Calculated properties

| crystal | case | functional | remark | result |
|---|---|---|---|---|
| reaction hfac* → CF3CCHC(CF3)O* + O* on Al/Cu-terminated θ-CuAl2(101) | hfac: hexafluoroacetylacetonate | optB88-vdW//rev-vdW-DF2 | not checked against measurements; the surface itself rearranges | ΔEr (each adsorbed species calculated separately) -1.56 eV |
| bare, distorted (100) surface of cubic TaN | surface Ta atom (bonded to 5 N, and to Sn of the adsorbate; 0.6 Å below the adsorbate-free surface's top heavy atom) beside reacted SnCl4 (split into Cl2Sn (on Ta) and 2 × Cl (on Ta)), coverage 0.65 per nm² | RPBE ΔSCF on r2SCAN+rVV10 geometries | its lab check passed, but had no case like this; the thin slab distorts; the surface is metastable, as it has a lower form; the slab is probably too thin, so it may be 0.4 eV off; other products may be lower | ΔEB(Ta 4f7/2) relative to the substrate line -0.59 eV |
| amorphous In-Ga-Zn oxide (In:Ga:Zn = 1:4:1) | O atom (bonded to 1 In, 1 Ga and 1 Zn; 3.45 Å from the defect) at an O vacancy (charge 0; the missing O was bonded to 3 Ga; nearest metals Ga at 1.4 Å, Ga at 1.7 Å, Ga at 2.4 Å, Ga at 3.5 Å and In at 3.6 Å) | r²SCAN | such values missed their lab check; a learned potential made the glass | nuclear quadrupole coupling constant C_Q of ¹⁷O 5.44 MHz; ηQ 0.42 |
| amorphous In-Zn-O with In:Zn = 1:2 | metal with a share of the trapped electrons at an O vacancy (charge 0) | LAK ΔSCF on r2SCAN geometries | not checked against measurements; a learned potential made the glass; some sites may ionize in a larger cell; some sites aren't minima in HSE06; some sites include a lasting rearrangement of the glass | avg. ΔBE(Zn 2p) (19 sites bonded to 3 O, vs. mean Zn BE of the defect-free film) 0.00 eV |
| amorphous phase of In-Ga-Zn-O with 4:1:1 cation stoichiometry | In atom (bonded to 5 O; 3.99 Å from the defect) at an O vacancy (charge 0; the missing O was bonded to 4 In; nearest metals In at 1.9 Å, In at 2.2 Å, In at 2.3 Å, In at 2.7 Å and In at 3.9 Å) | r²SCAN | such values missed their lab check, which had only other elements; a learned potential made the glass | ¹¹⁵In quadrupolar coupling constant C_Q 249 MHz; ηQ 0.06 |
| deposition reaction TiBr4 + 2 SiHCl3 + 4 H2 → TiSi2 + 4 HBr + 6 HCl (solid TiSi2, all other species gaseous) | - | rev-vdW-DF2 | this method missed its lab check, putting depositions too far uphill | reaction energy without zero-point or thermal corrections 7.64 eV; thermodynamic driving force as ΔG of reaction at 200 °C, each gas at 1 bar 5.56 eV; thermodynamic driving force as ΔG of reaction at 300 °C, each gas at 1 bar 5.14 eV; thermodynamic driving force as ΔG of reaction at 400 °C, each gas at 1 bar 4.73 eV |
| non-crystalline Hf2Si2O5N2 | reaction Hf-O + HBr → Hf-Br + H-O of one molecule with one Hf-O bond, lowest found in a search over such bonds | rev-vdW-DF2 on r2SCAN+rVV10 geometries | the same calculation in r2SCAN+rVV10 missed its lab check on reaction energies; a learned potential made the glass; the search is unsure in glasses with a metal; the attacked bond doesn't fully break | energy change on reaction, starting from the free gas and the gas-free glass (negative when favoured) -1.11 eV |
| reaction Co(iPr-dad)2* → Co(iPr-dad)* + iPr-dad* on Co/Si-terminated CoSi(100) precovered with 15.4 Si per nm² | 1.56 nm² cell, iPr-dad: 1,4-diisopropyl-1,4-diazabutadiene | harmonic transition-state theory on optB88-vdW//rev-vdW-DF2 | the same calculation in rev-vdW-DF2 missed its lab check on clean surfaces' barriers; the surface itself rearranges; an adsorbed state may be short-lived; the barrier may be far too high, as the path may not begin at the reactant's lowest pose; the layer is metastable; only an estimate, as no saddle converged | log10 of the rate constant of the forward reaction in s⁻¹ at 200 °C 4.8; log10 of the rate constant of the forward reaction in s⁻¹ at 300 °C 6.0; log10 of the rate constant of the forward reaction in s⁻¹ at 400 °C 6.8 |
| amorphous In-Zn oxide (In:Zn = 5:1) | O atom (bonded to 3 In at 2.08 to 2.20 Å), defect-free, quenched sample 7 | r²SCAN | such values missed their lab check; a learned potential made the glass | nuclear quadrupole coupling constant C_Q of ¹⁷O 3.35 MHz; ηQ 0.70 |
| amorphous In-Ga-O with In:Ga = 1:2 | O atom (bonded to 1 In and 2 Ga; 3.12 Å from the defect) at an O vacancy (charge +2; the missing O was bonded to 1 In and 2 Ga; nearest metals Ga at 2.1 Å, Ga at 2.4 Å, Ga at 2.8 Å, In at 3.2 Å and Ga at 3.4 Å) | r²SCAN | not checked against measurements; a learned potential made the glass; includes a lasting rearrangement of the glass; without the cell's charged background, about 0.2 eV higher per unit of positive charge; with the core hole its sign may differ | ΔEB(O 1s, initial state) with respect to the pristine-film O average -0.13 eV; O 1s binding energy shift without final-state effects, relative to the same atom in the absence of the defect -0.11 eV |
| hydroxylated wurtzite ZnO(0001) with a bridging OH density of 5.6 × 10¹⁴ cm⁻² | O atom (bonded to H and C, and to Zn of the surface; accepting an H bond from O, donating an H bond to O) of intact adsorbed acetylacetone (enol), coverage 0.92 per nm² | r2SCAN ΔSCF on r2SCAN+rVV10 geometries | the slab has an unscreened polarization field; at best metastable, as a reacted form is lower; a bond of the surface opens | O 1s core-level shift from the substrate line (final-state part only) 1.10 eV |
| NH2/NH-terminated a-Si3N4 (4.3 NH2 nm⁻², 4.3 NH nm⁻²) | etch step (*N)2Si(OH)2 + H2O(g) + H2O(g) → (*N)Si(OH)3 + *NH + H2O(g) (H2O breaking the Si-N back bond, with a second H2O as the proton's relay; once the site has reacted with 1 H2O), at the Si that starts bonded to O at 1.65, O at 1.66, N at 1.74 and N at 1.74 Å, whose 1.74 Å bond breaks, 1.16 nm² cell | rev-vdW-DF2//r2SCAN+rVV10 | r2SCAN+rVV10 missed its lab check on barriers; its edge-sharing tetrahedra may be unusually reactive; one patch of a glass that a learned potential made; one site of one small amorphous model; the surface is metastable, as it has a lower form | activation barrier relative to the adsorbed reactants 1.35 eV; ΔETS vs. isolated reactants 0.24 eV; ΔE‡_rev (adsorbed products → TS) 0.79 eV |